Calculated properties

r2SCAN+rVV10 shifted to the HSE06 gap gives InMg$_{2}$AgSe$_{4}$ [I$\bar{4}$2m, No. 121] an ordinary refractive index at 589 nm of 2.59 and an index of refraction along c at a wavelength of 589 nm of 2.54. r2SCAN shifted to the HSE06 gap predicts that PmPr$_{2}$Rb$_{3}$O$_{6}$ [C2/m, No. 12] has an index of refraction at 589 nm for light polarized perpendicular to the ab-plane of 1.83, an index of refraction along a at a wavelength of 589 nm of 1.92 and a refractive index n$_{b}$ at 589 nm of 1.92. r2SCAN shifted to the HSE06 gap gives LiSr2CuAs2 [P-6m2] an ordinary refractive index at 589 nm of 3.47 and an index of refraction along c at a wavelength of 589 nm of 3.45. r2SCAN shifted to the HSE06 gap predicts that MoK$_{2}$I$_{4}$O$_{14}$ [C2/c, No. 15] has a refractive index n$_{b}$ at 589 nm of 1.95, an index of refraction at 589 nm for light polarized 13° from the c-axis of 2.05 and a principal refractive index at 589 nm (26° from a) of 2.11. r2SCAN+rVV10 shifted to the HSE06 gap predicts that CdC$_{2}$H$_{3}$PO$_{3}$·H$_{2}$O [Pmn2$_{1}$, No. 31] has an index of refraction along a at a wavelength of 589 nm of 1.64, a refractive index n$_{b}$ at 589 nm of 1.71 and an index of refraction along c at a wavelength of 589 nm of 1.78. r2SCAN+U shifted to the HSE06 gap predicts that Mn$_{2}$VO$_{7}$P [Cm, No. 8] has a principal refractive index at 589 nm (6° from a) of 2.06, a refractive index n$_{b}$ at 589 nm of 2.28 and a principal refractive index at 589 nm (axis nearly normal to the ab plane) of 2.29. r2SCAN+rVV10 shifted to the HSE06 gap predicts that RbTlCu2Cl4 [I222] has an index of refraction along a at a wavelength of 589 nm of 1.95, a refractive index n$_{b}$ at 589 nm of 1.93 and an index of refraction along c at a wavelength of 589 nm of 1.95. r2SCAN+rVV10 shifted to the HSE06 gap predicts that CdZnTe2 [R3m] has an ordinary refractive index at 589 nm of 3.01 and an index of refraction along c at a wavelength of 589 nm of 3.08. r2SCAN shifted to the HSE06 gap gives Bi$_{2}$SmLi$_{3}$S$_{6}$ [C2/m, No. 12] an index of refraction at 589 nm for light polarized perpendicular to the ab-plane of 2.94, an index of refraction along a at a wavelength of 589 nm of 3.11 and a refractive index n$_{b}$ at 589 nm of 3.12. r2SCAN+U+rVV10 shifted to the HSE06 gap predicts that Ti2IBr3 [Pmn21] has an index of refraction along a at a wavelength of 589 nm of 2.14, a refractive index n$_{b}$ at 589 nm of 2.16 and an index of refraction along c at a wavelength of 589 nm of 2.02. r2SCAN+rVV10 shifted to the HSE06 gap gives Pu$_{2}$InCl$_{6}$ [P$\bar{3}$1m, No. 162] an ordinary refractive index at 589 nm of 1.97 and an index of refraction along c at a wavelength of 589 nm of 2.08. r2SCAN+rVV10 shifted to the HSE06 gap predicts that Li3Sm2DyTe6 [C2/m] has an index of refraction at 589 nm for light polarized perpendicular to the ab-plane of 3.04, a refractive index n$_{b}$ at 589 nm of 3.30 and an index of refraction along a at a wavelength of 589 nm of 3.30. r2SCAN shifted to the HSE06 gap predicts that MgPa$_{2}$Ca$_{3}$P$_{6}$ [C2/m, No. 12] has an index of refraction at 589 nm for light polarized perpendicular to the ab-plane of 3.94, a refractive index n$_{b}$ at 589 nm of 4.51 and an index of refraction along a at a wavelength of 589 nm of 4.64. r2SCAN+rVV10 shifted to the HSE06 gap predicts that ordered Cs$_{0.5}$K$_{0.5}$BBr$_{4}$ [P$\bar{3}$, No. 147] has an ordinary refractive index at 589 nm of 1.80 and an index of refraction along c at a wavelength of 589 nm of 1.78. r2SCAN shifted to the HSE06 gap predicts that PdEuSbO$_{6}$ [P$\bar{3}$1c, No. 163] has an ordinary refractive index at 589 nm of 2.31 and an index of refraction along c at a wavelength of 589 nm of 2.30. r2SCAN shifted to the HSE06 gap gives Li4HfIrO6 [C2] a RI at 589 nm (vibration direction 10° from b) of 2.07, an index of refraction at 589 nm for light polarized 51° from the c-axis of 2.16 and a principal refractive index at 589 nm (34° from a) of 2.29. r2SCAN+U+rVV10 shifted to the HSE06 gap gives Ta$_{2}$MnF$_{12}$ [P$\bar{1}$, No. 2] an index of refraction at 589 nm for light polarized 39° from the c-axis of 1.55, a RI at 589 nm (vibration direction 22° from b) of 1.57 and a principal refractive index at 589 nm (32° from a) of 1.57. r2SCAN+rVV10 shifted to the HSE06 gap gives TeSe [P2$_{1}$2$_{1}$2$_{1}$, No. 19] an index of refraction along a at a wavelength of 589 nm of 5.07, a refractive index n$_{b}$ at 589 nm of 3.18 and an index of refraction along c at a wavelength of 589 nm of 3.67. In experiments on TeSe (phase not stated), the refractive index is 2.8 (film, at 550 nm). r2SCAN shifted to the HSE06 gap gives NaPr$_{2}$S$_{2}$O$_{8}$F$_{3}$ [C2/c, No. 15] a principal refractive index at 589 nm (31° from a) of 1.66, a refractive index n$_{b}$ at 589 nm of 1.66 and an index of refraction at 589 nm for light polarized 57° from the c-axis of 1.68. r2SCAN+U+rVV10 shifted to the HSE06 gap gives Mo$_{3}$CsBr$_{3}$Cl$_{4}$ [P$\bar{3}$1c, No. 163] an ordinary refractive index at 589 nm of 2.34 and an index of refraction along c at a wavelength of 589 nm of 2.31. r2SCAN+rVV10 shifted to the HSE06 gap predicts that C$_{8}$H$_{20}$AlN$_{3}$ [P$\bar{1}$, No. 2] has a principal refractive index at 589 nm (axis nearly normal to the ab plane) of 1.63, a RI at 589 nm (vibration direction 7° from b) of 1.63 and a principal refractive index at 589 nm (21° from a) of 1.64. r2SCAN shifted to the HSE06 gap predicts that PdMgLa$_{2}$O$_{6}$ [P2$_{1}$/c, No. 14] has an index of refraction at 589 nm for light polarized 58° from the c-axis of 2.35, a refractive index n$_{b}$ at 589 nm of 2.36 and a principal refractive index at 589 nm (23° from a) of 2.38. r2SCAN+rVV10 shifted to the HSE06 gap predicts that BiCaCsCl$_{6}$ [P312, No. 149] has an ordinary refractive index at 589 nm of 1.78 and an index of refraction along c at a wavelength of 589 nm of 1.77. r2SCAN+rVV10 shifted to the HSE06 gap predicts that K3La3SnS8 [R-3m] has an ordinary refractive index at 589 nm of 2.41 and an index of refraction along c at a wavelength of 589 nm of 2.20. r2SCAN+rVV10 shifted to the HSE06 gap gives Y3Ag3ZrTe8 [R-3m] an ordinary refractive index at 589 nm of 3.85 and an index of refraction along c at a wavelength of 589 nm of 3.70. r2SCAN shifted to the HSE06 gap gives UPaBaO$_{6}$ [P$\bar{3}$1c, No. 163] an ordinary refractive index at 589 nm of 1.96 and an index of refraction along c at a wavelength of 589 nm of 1.78. r2SCAN shifted to the HSE06 gap gives Ti$_{12}$Bi$_{15}$YO$_{48}$ [P1, No. 1] a principal refractive index at 589 nm (5° from a) of 2.42, a principal refractive index at 589 nm (axis nearly normal to the ab plane) of 2.43 and a refractive index n$_{b}$ at 589 nm of 2.48. r2SCAN+rVV10 shifted to the HSE06 gap predicts that ZrNp$_{2}$Rb$_{2}$S$_{6}$ [C2/m, No. 12] has a refractive index n$_{b}$ at 589 nm of 2.48, an index of refraction along a at a wavelength of 589 nm of 2.83 and an index of refraction at 589 nm for light polarized perpendicular to the ab-plane of 2.24. r2SCAN+rVV10 shifted to the HSE06 gap gives PtRb$_{2}$As$_{2}$S$_{6}$ [P$\bar{3}$, No. 147] an ordinary refractive index at 589 nm of 3.19 and an index of refraction along c at a wavelength of 589 nm of 2.58. r2SCAN+rVV10 shifted to the HSE06 gap gives LiAlS3O6Cl4 [Pnma] an index of refraction along a at a wavelength of 589 nm of 1.81, a refractive index n$_{b}$ at 589 nm of 1.71 and an index of refraction along c at a wavelength of 589 nm of 1.65. r2SCAN shifted to the HSE06 gap gives TmLiO$_{2}$ [Pnma, No. 62] an index of refraction along a at a wavelength of 589 nm of 1.84, a refractive index n$_{b}$ at 589 nm of 1.88 and an index of refraction along c at a wavelength of 589 nm of 1.81. r2SCAN+rVV10 shifted to the HSE06 gap predicts that FeRbS$_{2}$ [C2/c, No. 15] has a refractive index n$_{b}$ at 589 nm of 2.27, a refractive index nearly perpendicular to (100) at a wavelength of 589 nm of 2.34 and an index of refraction at 589 nm for light polarized 3° from the c-axis of 2.67.